Calculated properties

non-crystalline HfO2 with 6.7 surface OH groups per square nanometer, reaction CoCp2 → Co(C5H5)* + C5H5* (CoCp2 = bis(cyclopentadienyl)cobalt), 1.19 nm² supercell, gas pressure 10 Pa by transition-state theory on r²SCAN+rVV10 (remark: this method missed its lab check on sticking probabilities; a lower path may exist; a spin crossing wasn't calculated; a structure isn't fully relaxed; its electronic state is in doubt; one patch of a glass that a learned potential made; the path was followed in a higher electronic state; the product can fall back, so it assumes a further step that takes 1 s; the saddle covers only part of the step; with estimated vibrations) → log10 of the net rate per site in s⁻¹, ignoring competing reactions (150 °C) -15.2, log10 of the net rate per site in s⁻¹, ignoring competing reactions (250 °C) -14.9, log10 of the net rate per site in s⁻¹, ignoring competing reactions (350 °C) -14.7, log10 of the net rate per site in s⁻¹, ignoring competing reactions (450 °C) -14.5
bare Cu(111) surface, reaction MoO2(acac)2 → MoO(acac)2* + O* (MoO2(acac)2 = bis(acetylacetonato)dioxomolybdenum), 1.48 nm² supercell, gas pressure 10 Pa by transition-state theory on optB88-vdW//r²SCAN+rVV10 (remark: r2SCAN+rVV10 missed its lab check on sticking probabilities; the path was followed in a higher electronic state; the product can fall back, so it assumes a further step that takes 1 s; with estimated vibrations) → log10 of the net rate per site in s⁻¹, ignoring competing reactions (150 °C) -12.4, log10 of the net rate per site in s⁻¹, ignoring competing reactions (250 °C) -10.7, log10 of the net rate per site in s⁻¹, ignoring competing reactions (350 °C) -11.5, log10 of the net rate per site in s⁻¹, ignoring competing reactions (450 °C) -12.2
bare Ru(0001) surface, reaction Ru(tmm)(CO)3 → Ru(tmm)(CO)2* + CO* (Ru(tmm)(CO)3 = tricarbonyl(trimethylenemethane)ruthenium) at a full inhibitor layer of 1,2-ethanedithiol (bound by ethanedithiol → C2H5S2* + ½ H2; 3.2 per nm²), 1.57 nm² supercell, gas pressure 10 Pa by transition-state theory on optB88-vdW//r²SCAN+rVV10 (remark: not checked against measurements; from a constrained structure, not a true saddle; the inhibitors move aside, over an unknown barrier; the product can fall back, so it assumes a further step that takes 1 s; the top may be a constrained point on the way into the layer; with estimated vibrations) → log10 of the net rate per site in s⁻¹, ignoring competing reactions (150 °C) 1.6, log10 of the net rate per site in s⁻¹, ignoring competing reactions (250 °C) -0.8, log10 of the net rate per site in s⁻¹, ignoring competing reactions (350 °C) -2.9
non-crystalline Al2O3 with 7.2 surface OH groups per square nanometer, reaction O-H* + MoF6 → O-MoF5* + HF at a full inhibitor layer of ethanol (bound by EtOH + OH* → C2H5O* + H2O; 5.4 per nm²), less one molecule per cell,, 1.11 nm² supercell, gas pressure 10 Pa by transition-state theory on r²SCAN+rVV10 (remark: not checked against measurements; one patch of a glass that a learned potential made; the slab has a lower form; with estimated vibrations) → log10 of the net rate per site in s⁻¹, ignoring competing reactions (250 °C) -4.3, log10 of the net rate per site in s⁻¹, ignoring competing reactions (400 °C) -3.6, log10 of the net rate per site in s⁻¹, ignoring competing reactions (550 °C) -3.0
model SiOCH: methylated a-SiO2, 2.8 Si-CH3 nm⁻², 1.4 OH nm⁻², reaction [C2H3O2]* + CoCp(CO)2 → [C2H3O2]Co(C5H5)(CO)* + CO (CoCp(CO)2 = dicarbonyl(cyclopentadienyl)cobalt) at a full inhibitor layer of acetic acid (bound by AcOH + OH* → C2H3O2* + H2O; 0.7 per nm²), 1.45 nm² supercell, gas pressure 10 Pa by transition-state theory on optB88-vdW//r²SCAN+rVV10 (remark: not checked against measurements; one patch of a glass that a learned potential made; the slab may have a lower form; with estimated vibrations) → log10 of the net rate per site in s⁻¹, ignoring competing reactions (150 °C) -16.7, log10 of the net rate per site in s⁻¹, ignoring competing reactions (250 °C) -13.7, log10 of the net rate per site in s⁻¹, ignoring competing reactions (350 °C) -11.6
bare TiN(100), reaction C8H11O2Si* + H2 → C8H12O2Si + H* at a full inhibitor layer of trimethoxy(phenyl)silane (bound by SiPh(OMe)3 → SiC8H11O2* + CH3O*; 1.1 per nm²), 1.78 nm² cell, gas at 10 Pa by transition-state theory on rev-vdW-DF2//r²SCAN+rVV10 (remark: r2SCAN+rVV10 missed its lab check on layers' densities and losses; its electronic state is in doubt; other bonds change too) → log10 of the net rate per site in s⁻¹, ignoring competing reactions (150 °C) -23.2, log10 of the net rate per site in s⁻¹, ignoring competing reactions (250 °C) -18.4, log10 of the net rate per site in s⁻¹, ignoring competing reactions (350 °C) -15.2, log10 of the net rate per site in s⁻¹, ignoring competing reactions (450 °C) -12.9
bare W(110) surface, reaction HfCl4 → HfCl3* + Cl* at a full inhibitor layer of butylsilane (bound by SiH3(nBu) → SiC4H11* + ½ H2; 4.7 per nm²), 1.48 nm² supercell, gas pressure 10 Pa by transition-state theory on rev-vdW-DF2//r²SCAN+rVV10 (remark: not checked against measurements; from a constrained structure, not a true saddle; other bonds change too; the product can fall back, so it assumes a further step that takes 1 s; the top may be a constrained point on the way into the layer; with estimated vibrations) → log10 of the net rate per site in s⁻¹, ignoring competing reactions (150 °C) -19.7, log10 of the net rate per site in s⁻¹, ignoring competing reactions (250 °C) -18.6, log10 of the net rate per site in s⁻¹, ignoring competing reactions (350 °C) -17.9
H/Si(110) (1 H on each first-layer Si), reaction Si3H8 → SiH2(SiH3)* + SiH3* (opening one of the surface's Si-Si bonds), 1.25 nm² supercell, gas pressure 10 Pa by transition-state theory on optB88-vdW//r²SCAN+rVV10 (remark: r2SCAN+rVV10 missed its lab check on sticking probabilities; with estimated vibrations) → log10 of the net rate per site in s⁻¹, ignoring competing reactions (150 °C) -30.9, log10 of the net rate per site in s⁻¹, ignoring competing reactions (250 °C) -25.1, log10 of the net rate per site in s⁻¹, ignoring competing reactions (350 °C) -21.1, log10 of the net rate per site in s⁻¹, ignoring competing reactions (450 °C) -18.5
β-Si3N4(0001) with 6.0 Cl and 6.0 NH per nm², reaction Cl* + HfCp(NMe2)3 → NMe2* + Hf(C5H5)Cl(NMe2)2 (HfCp(NMe2)3 = (cyclopentadienyl)tris(dimethylamido)hafnium), 1.50 nm² cell, gas at 10 Pa by transition-state theory on r²SCAN+rVV10 (remark: this method missed its lab check on sticking probabilities) → log10 of the net rate per site in s⁻¹, ignoring competing reactions (150 °C) -32.8, log10 of the net rate per site in s⁻¹, ignoring competing reactions (250 °C) -27.7, log10 of the net rate per site in s⁻¹, ignoring competing reactions (350 °C) -24.3, log10 of the net rate per site in s⁻¹, ignoring competing reactions (450 °C) -21.8